Simulation summary

Tersoff (force field) predicts that Ge7Si in P-43m has a ΔH_mix from the Fd-3m end members Ge and Si of 3.595 meV per atom.
GGA-PBE gives Si3Ge5 in P-43m (remark: doubtful) a ΔH_mix from the Fd-3m end members Ge and Si of 26.37 meV per atom.
GGA-PBE predicts that Si5Ge3 in P-43m (remark: doubtful) has a ΔH_mix from the Fd-3m end members Ge and Si of 25.46 meV per atom.